Computed values

a-InGaO (In:Ga = 1:5), O atom (bonded to 4 Ga; 3.89 Å from the defect) at interstitial H (charge -1; as H on metal; nearest metals Ga at 1.6 Å, Ga at 1.7 Å, Ga at 2.7 Å, Ga at 3.1 Å and Ga at 3.1 Å) | LAK on r2SCAN geometries (remark: such values missed their lab check; a learned potential made the glass; usually not the lowest form at this charge; the sign means little, as η is near 1) | ¹⁷O C_Q -3.00 MHz
amorphous In-Ga oxide (In:Ga = 1:1), O atom (bonded to 3 In and 1 Ga; 3.66 Å from the defect) at an O vacancy holding one H (charge -1; as H on metal; the missing O was bonded to 3 In and 1 Ga; nearest metals In at 1.6 Å, Ga at 1.7 Å, In at 2.4 Å, In at 2.4 Å and Ga at 3.6 Å) | r²SCAN (remark: such values missed their lab check; a learned potential made the glass; metals trap two of the electrons, and in HSE06 such forms are almost never as stable as charge +1) | ¹⁷O C_Q 2.42 MHz | electric-field-gradient (EFG) asymmetry η 0.69
a-InGaO (In:Ga = 1:2), O atom (bonded to 1 In and 2 Ga; 2.59 Å from the defect) at interstitial H (charge -1; as H on metal; nearest metals Ga at 1.7 Å, Ga at 1.9 Å, In at 3.3 Å, Ga at 3.4 Å and Ga at 3.4 Å) | r²SCAN (remark: such values missed their lab check; a learned potential made the glass; usually not the lowest form at this charge) | ¹⁷O C_Q 5.15 MHz | electric-field-gradient (EFG) asymmetry η 0.45
amorphous In-Ga-Zn oxide (In:Ga:Zn = 2:3:1), O atom (bonded to 3 Ga; to 3 Ga and 1 Zn without the defect; 3.88 Å from the defect) at interstitial H (charge +1; as a hydroxyl; nearest metals Ga at 2.4 Å, In at 2.5 Å, Ga at 2.5 Å, Ga at 2.8 Å and Ga at 3.0 Å) | HSE06 on r2SCAN geometries (remark: such values missed their lab check; a learned potential made the glass; includes a lasting rearrangement of the glass) | ¹⁷O C_Q 4.91 MHz
amorphous InGaZnO4 (cooled at 270 K/ps), O atom (bonded to 1 In, 1 Ga and 2 Zn; 2.62 Å from the defect) at an O vacancy with one H 4.0 Å away (charge +1; as H on metal; the missing O was bonded to 1 In and 2 Zn; the metals nearest to the vacant site are Zn at 1.8 Å, In at 2.2 Å, Zn at 2.3 Å, In at 2.8 Å and Ga at 3.1 Å) | r²SCAN (remark: such values missed their lab check; a learned potential made the glass; includes a lasting rearrangement of the glass; the sign means little, as η is near 1) | ¹⁷O C_Q -3.24 MHz | electric-field-gradient (EFG) asymmetry η 0.94
a-GaZnO (Ga:Zn = 1:2), O atom (bonded to 1 Ga and 3 Zn; 2.96 Å from the defect) at an O vacancy holding one H (charge +1; as H on metal; the missing O was bonded to 1 Ga and 2 Zn; nearest metals Ga at 1.7 Å, Zn at 2.0 Å, Zn at 2.1 Å, Ga at 3.0 Å and Zn at 3.4 Å) | HSE06 on r2SCAN geometries (remark: such values missed their lab check; a learned potential made the glass) | ¹⁷O C_Q -1.57 MHz
a-InGaZnO (In:Ga:Zn = 1:4:1), O atom (bonded to 3 Ga and 1 Zn; 3.15 Å from the defect) at an O vacancy (charge 0; the missing O was bonded to 1 In and 3 Ga; nearest metals Ga at 1.5 Å, Ga at 2.0 Å, Ga at 2.4 Å, In at 2.5 Å and Ga at 3.2 Å) | HSE06 on r2SCAN geometries (remark: such values missed their lab check; a learned potential made the glass) | ¹⁷O C_Q 2.56 MHz
amorphous In-Ga oxide (In:Ga = 3:1), O atom (bonded to 2 In and 1 Ga; 3.13 Å from the defect) at interstitial H (charge -1; as H on metal; nearest metals In at 1.7 Å, In at 2.1 Å, In at 2.9 Å, Ga at 3.0 Å and In at 3.6 Å) | HSE06 on r2SCAN geometries (remark: such values missed their lab check; a learned potential made the glass; usually not the lowest form at this charge; includes a lasting rearrangement of the glass) | ¹⁷O C_Q 3.80 MHz
amorphous In-Ga oxide (In:Ga = 2:1), O atom (bonded to 2 In and 1 Ga; 3.27 Å from the defect) (the lower in coupling of 2 such) at an O vacancy holding one H (charge -1; as H on metal; the missing O was bonded to 1 In and 2 Ga; nearest metals In at 1.7 Å, Ga at 1.9 Å, Ga at 2.4 Å, In at 3.2 Å and Ga at 3.4 Å) | HSE06 on r2SCAN geometries (remark: such values missed their lab check; a learned potential made the glass; it may ionize in a larger cell; metals trap two of the electrons, and in HSE06 such forms are almost never as stable as charge +1) | ¹⁷O C_Q 4.80 MHz
a-InZnO (In:Zn = 2:1), O atom (bonded to 3 In and 1 Zn; 2.71 Å from the defect) at an O vacancy holding one H (charge -1; as H on metal; the missing O was bonded to 2 In and 2 Zn; nearest metals Zn at 2.1 Å, Zn at 2.2 Å, In at 2.5 Å, In at 2.5 Å and In at 3.2 Å) | HSE06 on r2SCAN geometries (remark: such values missed their lab check; a learned potential made the glass; the structure isn't a minimum in HSE06; it may ionize in a larger cell; metals trap two of the electrons, and in HSE06 such forms are almost never as stable as charge +1; includes a lasting rearrangement of the glass) | ¹⁷O C_Q -1.89 MHz
a-GaZnO (Ga:Zn = 2:1), O atom (bonded to 2 Ga and 1 Zn; 3.35 Å from the defect) at interstitial H (charge -1; as a hydroxyl; nearest metals Ga at 2.4 Å, Zn at 2.6 Å, Zn at 2.7 Å, Zn at 3.1 Å and Ga at 3.2 Å) | LAK on r2SCAN geometries (remark: such values missed their lab check; a learned potential made the glass; metals trap two of the electrons) | ¹⁷O C_Q 5.11 MHz
a-InZnO (In:Zn = 1:2), O atom (bonded to 2 In and 2 Zn at 1.90 to 2.43 Å), melt-quench model no. 3, without defects | LAK on r2SCAN geometries (remark: such values missed their lab check; a learned potential made the glass) | ¹⁷O C_Q -1.38 MHz
amorphous Ga-Zn oxide (Ga:Zn = 1:1), O atom (bonded to 3 Ga; 3.63 Å from the defect) at interstitial H (charge +1; as a hydroxyl; nearest metals Ga at 2.4 Å, Zn at 2.6 Å, Zn at 2.6 Å, Ga at 2.6 Å and Zn at 2.7 Å) | HSE06 on r2SCAN geometries (remark: such values missed their lab check; a learned potential made the glass) | ¹⁷O C_Q 6.58 MHz
amorphous In-Ga-Zn oxide (In:Ga:Zn = 5:1:6), O atom (bonded to 4 Zn; 2.85 Å from the defect) at two interstitial H from a split H2 (charge 0; as one H on metal and a hydroxyl; the metals nearest to either H are Zn at 1.7 Å, Zn at 1.8 Å, In at 2.7 Å, Zn at 2.7 Å and Zn at 2.7 Å) | HSE06 on r2SCAN geometries (remark: such values missed their lab check; a learned potential made the glass) | ¹⁷O C_Q 1.98 MHz
a-GaZnO (Ga:Zn = 5:1), O atom (bonded to 3 Ga at 1.85 to 1.95 Å), melt-quench model no. 5, without defects | r2SCAN with semicore states (remark: such values missed their lab check; a learned potential made the glass) | ¹⁷O C_Q 6.63 MHz
a-InZnO (In:Zn = 5:1), O atom (bonded to 4 In; 2.69 Å from the defect) at an O vacancy holding one H (charge +1; as H on metal; the missing O was bonded to 4 In; nearest metals In at 2.1 Å, In at 2.2 Å, In at 2.2 Å, In at 2.4 Å and In at 3.8 Å) | LAK on r2SCAN geometries (remark: such values missed their lab check; a learned potential made the glass; includes a lasting rearrangement of the glass) | ¹⁷O C_Q -2.11 MHz